Crystal; Symmetry; System; Theory; Formation energy from the elements [eV atom⁻¹]; experimental value
SiBPF₁₀; #8; -; r2SCAN+rVV10; -3.00; -
Rh₃Zn; #139; -; r²SCAN; -0.20; -
cubic perovskite CsSnCl₃; -; -; r²SCAN; -1.64; -
ThZnAsN; #166; -; r²SCAN; -1.32; -
RbLi₃Br₄; #121; -; r²SCAN; -1.76; -
InAlCl6; C2; -; r2SCAN+rVV10; -1.64; -
NaLi4Sb; P-3m1; no spin; r²SCAN; -0.40; -
Li₂Zr(CN₂)₃; #167; -; r2SCAN+rVV10; -0.72; -
Li₂CN₂; #139; -; HSE06+D3; -0.73; -
BeSO₄; #82; -; r²SCAN; -1.98; formation enthalpy = -286 kcal/mol (298 K)
La₆CdIn; #225; -; r²SCAN; -0.27; -
ThIrSb; #216; -; r2SCAN+rVV10; -1.02; -